cleavage of SiH₃CH₃* into SiH₂CH₃* + H* on a CoSi₂(111) slab terminated by Si and pre-covered by 3.6 CO per nm², slab cell with a surface area of 1.12 nm²; harmonic transition-state theory on RPBE//rev-vdW-DF2 (remark: any barrier to entering the layer is left out); log10(reaction probability per collision from the gas) at 300 °C, site blocking by the layer ignored: -10.5
AlAs (F-43m) with Si on 6.25% of the Al sites (1.4×10²¹ cm⁻³), periodic array of neutral dopants, at the undoped r2SCAN lattice, no spin-orbit coupling; TASK on r2SCAN geometries (remark: not checked against measurements); Fermi level relative to the conduction band minimum of the undoped host at the same electron concentration with a jellium background: 0.542 eV
amorphous Ga-Zn oxide (Ga:Zn = 1:5), Ga atom (bonded to 4 O at 1.82 to 1.85 Å), defect-free, quenched sample 3; LAK on r2SCAN geometries (remark: such values missed their lab check; a learned potential made the glass); ⁷¹Ga quadrupolar coupling constant C_Q: -7.5 MHz
the reactant complex of the gas-phase ligand exchange Mo(N(CH3)2)4 + Al(CH3)3 → Mo(N(CH3)2)3(CH3) + Al(N(CH3)2)(CH3)2, singlet; ωB97X-D3(BJ) (ωB97X-V for some structures) (remark: spin-contaminated); S − S(separated reactants) at 298 K and 1 bar: -220.0 J/(mol K)
thermal ALD of Mo on Mo(110) from MoCp(CO)2(NO), then O2, then H2, doses: 10 Pa for 2 s then 100 Pa for 10 s then 100 Pa for 10 s, with 5 s purges; a mean-field microkinetic model on r2SCAN+rVV10//rev-vdW-DF2 (worse than guessing on published processes) (remark: this model missed its lab check; the model has no sink for the precursor's carbon, so any that stays limits growth; saturation is unsure, as dense layers rebuild the surface; no growth of Mo, with solid MoO2 favoured; that may be false, as this functional puts deposition too far uphill; not yet steady); net number of Mo atoms deposited per unit area per cycle at 300 °C: 0.13 atoms/nm²
Al2O3, recoiling Al atom, corundum structure, bonded to 6 O, 190-atom cell at 0 K, kicked along [0.22 -0.47 0.25 1], 41° from pointing at a bonded neighbour, on a line that passes 0.7 Å from the Al atom 2.6 Å ahead; r2SCAN molecular dynamics (remark: not checked against measurements); excess energy of the relaxed damaged cell over the undamaged cell following a recoil of 39.1 eV: 3.71 eV; excess energy of the relaxed damaged cell over the undamaged cell following a recoil of 42.8 eV: 3.71 eV
CO on the Si-terminated RhSi(011) surface (MnP type, axes b < a < c) with a precoverage of 2.5 Cl per nm², slab cell with a surface area of 1.58 nm²; optB88-vdW//rev-vdW-DF2 (remark: the same calculation in rev-vdW-DF2 missed its lab check on clean surfaces); Ead (negative = bound): -1.30 eV; change in adsorption energy relative to the clean surface (positive = weaker binding): -0.06 eV
reactant adduct in the vapor-phase protolysis step Hf(CH₃O)₄ + N₂H₄ → Hf(NH₂NH)(CH₃O)₃ + CH₃OH, multiplicity = 1; ωB97X-D3(BJ); Hf-O internuclear distance for the bond broken in going from reactants to products: 2.00 Å; Mayer bond order (MBO) of the Hf–O bond cleaved during the reaction: 0.87; H-N internuclear distance for the bond broken in going from reactants to products: 1.02 Å; Mayer bond order (MBO) of the H–N bond cleaved during the reaction: 0.98; Hf–N distance (bond formed in the reaction): 2.43 Å; bond order (Mayer) of the Hf–N bond formed on going from reactants to products: 0.34
cubic GaAs, Tiᵢ defect, spin state with total moment 2 μB for defect charge +2 and 3 μB for defect charge +1; HSE06 (remark: such values missed their lab check); Franck–Condon shift dFC in charge state +2, from the geometry of charge state +1: 0.11 eV; Huang–Rhys factor S for relaxation in charge state +2 from the geometry of charge state +1: 6.1; effective vibrational quantum ħΩ at charge +2 along the generalized coordinate Q between charge states +2 and +1: 17 meV; Franck–Condon shift dFC in charge state +1, from the geometry of charge state +2: 0.11 eV; Huang–Rhys factor S for relaxation in charge state +1 from the geometry of charge state +2: 6.0; effective vibrational quantum ħΩ at charge +1 along the generalized coordinate Q between charge states +2 and +1: 18 meV
α-cristobalite SiO2(101) with 4.9 single silanols per nm², band of the bend of OH bonded to Zn (one mode per cell) at the reacting site before the step Zn-O-H* + HfCl4 → Zn-O-HfCl3* + HCl (earlier: ZnMe2 binds at O-H and loses Me as CH4, then H2O replaces the grafted group's Me with OH, releasing CH4), 1.6 nm² cell; r2SCAN+rVV10 (remark: not checked against measurements); absolute IR intensity A per cell (E-field perpendicular to the surface): 19 km/mol
(100) surface of β-ZrF₄ with one ZrF₄ unit added, reaction Zr* + 4 F* + 3 SiI4(g) → ZrFI3(g) + 3 SiFI3(g) at the added Zr atom (originally bonded to 6 F), 1.54 nm² slab cell; ωB97M-V//r2SCAN+rVV10 (remark: r2SCAN+rVV10 missed its lab check on which materials etch); overall ΔE per removed atom: 1.38 eV
O vacancy near the interface of a HfO₂ and SiO₂ bilayer on Si(001), HfO₂ outermost, 4.6 Å inside the amorphous HfO₂ layer from interface 3 (second SiO₂/HfO₂ boundary), 3 Hf neighbours bonded; HISS (remark: one site in one model; includes a wider rearrangement of the stack; not converged with the cell's size; a lower structure may be missing; the same calculation in HSE06 missed its lab check); ε(+2/0) − E_VBM, Si: 0.93 eV
tetragonal SrTiO₃, Co_{Ti} defect, spin magnetic moments of 3 and 4 μB in charge states 0 and -1, respectively, metastable in charge state 0; HSE06 + one-dimensional multiphonon theory (remark: depends on the cell's size; may include a distortion of the host itself; from an extrapolated curve; other routes probably dominate; such values missed their lab check badly, and real capture can be far faster); hole trapping cross-section at 300 K, direct multiphonon mechanism, trap charge -1 before capture: 9.4e-17 cm²; hole trapping cross-section at 150 K, direct multiphonon mechanism, trap charge -1 before capture: 7.3e-17 cm²; hole trapping cross-section at 450 K, direct multiphonon mechanism, trap charge -1 before capture: 1.2e-16 cm²; Cp (300 K, direct multiphonon capture, defect charge q = -1 before capture): 6.2e-10 cm³/s; activation energy of the hole capture cross section near 300 K for charge state -1: 0.01 eV
bixbyite In₂O₃ [Ia3̄], (Mo_{In}–Ga_{In}) defect complex, lowest-energy configuration for each charge state; HSE06 (remark: the supercell may bias an open shell's anisotropy; not checked against measurements); lowest (most negative or least positive) strain derivative of the formation energy among defect orientations, (001) biaxial tension, charge state +1, Fermi level at the valence band maximum: 124 meV/%; biaxial strain coefficient of the defect formation energy ((001) plane, tensile positive), highest value over all orientations, charge state +1, Fermi energy at the valence-band edge: 141 meV/%; dE_f/dε for uniaxial stress ∥ [110] (ε > 0 in tension, q = +1, EF = E_VBM, min. over orientations): 31 meV/%; upper limit over orientations of the formation energy vs. tensile strain slope, uniaxial stress along [110], charge +1, Fermi energy at the valence band edge: 60 meV/%
the reaction Rh(acac)3* → Rh(CH3C(O)CHC(CH2)O)(acac)2* + H* on Rh(211) precovered with 5.6 O per nm², 1.78 nm² cell, acac: acetylacetonate; r2SCAN+rVV10//rev-vdW-DF2 (remark: the same calculation in rev-vdW-DF2 missed its lab check on clean surfaces' barriers; the slab's lower magnetic state isn't used); Ea from the adsorbed reactant: 0.46 eV; transition-state energy relative to that on the clean surface, both referenced to the gas phase: 1.78 eV
m-HfO₂, (Ti_{Hf}–Ca_{Hf}) defect complex, charge -1, spin 1/2, about C1 symmetry, nucleus: O with 3 Hf at 2.05 to 2.13 Å, 2.73 Å from the atom with the most spin; HSE06 (remark: this charge is never the stable one); ¹⁷O Fermi contact term: -4.09 MHz; anisotropic ¹⁷O hyperfine coupling constant b (A∥ = a + 2b): -3.58 MHz; N↑ − N↓ in the atom's Voronoi cell: 0.019 electrons; Ns↑ − Ns↓ in the atom's PAW sphere: 0.001 electrons; integrated p spin density inside the atomic PAW sphere: 0.017 electrons
reaction Ni(tmeda)Cl2* → Ni(tmeda)Cl* + Cl* on Al/Ni-terminated NiAl(110) precovered with 5.5 C2H5 per nm², 1.64 nm² cell, tmeda: tetramethylethylenediamine; harmonic transition-state theory on r2SCAN+rVV10//rev-vdW-DF2 (remark: the same calculation in rev-vdW-DF2 missed its lab check on clean surfaces' barriers; the layer has a lower arrangement that the search missed; the saddle has no imaginary mode on a rigid slab; the layer rearranges into a higher form than its reference, and a lower one may exist; the search may have missed a lower arrangement of the layer; may be too fast, as any rise to the separated fragments isn't counted; may be bound too weakly, as this method favours another spin); base-10 logarithm of the forward reaction rate constant in s⁻¹ at 200 °C: 7.2; base-10 logarithm of the forward reaction rate constant in s⁻¹ at 300 °C: 8.2; base-10 logarithm of the forward reaction rate constant in s⁻¹ at 400 °C: 8.9
a-InGaO (In:Ga = 1:1), Ga atom (bonded to 6 O; 2.74 Å from the defect) at interstitial H (charge -1; as a hydroxyl; nearest metals Ga at 2.3 Å, In at 2.6 Å, In at 2.7 Å, Ga at 2.7 Å and Ga at 2.7 Å); HSE06 on r2SCAN geometries (remark: such values missed their lab check; a learned potential made the glass; metals trap two of the electrons, and in HSE06 such forms are almost never as stable as charge +1; includes a lasting rearrangement of the glass); ⁷¹Ga quadrupolar coupling constant C_Q: -19.6 MHz
the aqueous half-reaction [Cu(C5H10NO2S)(H2O)3]⁺ + e⁻ ⇌ [Cu(C5H10NO2S)(H2O)2] + H2O, ligand, in any protonation state: L-methioninate; r2SCAN-D4/SMD//B3LYP-D4 with 12 explicit outer waters (remark: the method's mean absolute error on like measurements is 0.30 V); E°_red (vs. SHE): 0.02 V
Ir [Fm3̄m], Si_Ir–O_Ir pair (with O off-center), supercell of 108 sites, pair distance 2.97 Å, ideal sites 2.72 Å apart, 1 shared host neighbour, O with 3 neighbouring Ir; RPBE on rescaled r2SCAN geometries (remark: the same calculation in r2SCAN missed its lab check on indium's pairs in Cu and Ag; may include binding to the vacancy beside O; the interaction reaches far, so further shells and periodic images may matter); binding energy Eb (positive values indicate an attractive interaction): 0.247 eV
TaSi₂ [P6₂22], freestanding 0.37 nm thick membrane with (101̄0) surface orientation, made, 5 atomic planes, both surfaces truncated at the Si plane 0.66 Å above the next Si plane, current in the [12̄10] direction at 300 K; r2SCAN (remark: not checked against measurements); ballistic electrical conductance per unit transverse length: 2.68 G₀/nm; ballistic conductance per unit area: 0.565 ×10¹⁵ S/m²; ratio of ballistic conductance per cross-sectional area to that of the bulk: 1.51; σ/σ_bulk in the constant relaxation time approximation with τ = τ_bulk: 1.59
initially bare rutile SnO2(110), after replacing 3.1 O per nm² by 2 F each, reaction O(surface) + 2 HF(g) → 2 F(surface) + H2O(g), 1.29 nm² cell; RPBE//r2SCAN+rVV10 (remark: not checked against measurements; sensitive to the slab's thickness); mean energy of reaction for building up this coverage from zero: -1.35 eV; mean energy change of the reaction on going from 2.3 nm⁻² to this coverage: -0.98 eV
isolated slab with 6 metal-atom layers built from bulk ferroelectric Pca21 Hf₀.₅Zr₀.₅O₂ in the (001) orientation, c-axis polar, Hf and Zr planes alternating, (1×2) cell, 2 OH⁻ adsorbed at the positive polar face and 2 H⁺ at the negative polar face, 2 Sc substituted for Hf and 1 O vacancy in each 53 Å² cell, dopants in the first cation layer of the positive polar face; r2SCAN on r2SCAN+rVV10 geometries (remark: the same calculation in r2SCAN+rVV10 missed its lab check; includes a lasting rearrangement of the host; includes a rearrangement of a face with the dopants in the middle); scandium segregation energy relative to the mid-slab position, negative values favorable: -0.097 eV per Sc
clean GaSb (110), reaction GaCl3(g) → GaCl2* + Cl* (dissociative adsorption; GaCl2 goes to the Sb atom and Cl to the Ga atom) at two bonded surface atoms (bare Ga and bare Sb), in-plane supercell area 1.58 nm²; HSE06-D3(BJ)//r2SCAN+rVV10 (remark: not checked against measurements); adsorption energy before reaction (negative if bound): -2.33 eV; reaction energy relative to the separated reactants: -2.00 eV